Mn substituting for Ru at the RuAl(110)/Ta-terminated WC-type TaN(0001) coincidence interface, area per solute 1.51 nm², supercell with 6:10 surface cells, rotation angle 24.7°, in-plane strains in TaN of 1.6% and -0.5% | r2SCAN (remark: not checked against measurements; an idealized interface, with no sites tried inside the TaN; the host has moments that may be an artifact; the conductor would break within itself first) | free surface segregation energy, bulk RuAl substitutional site → RuAl fracture surface (negative when surface-bound) -0.54 eV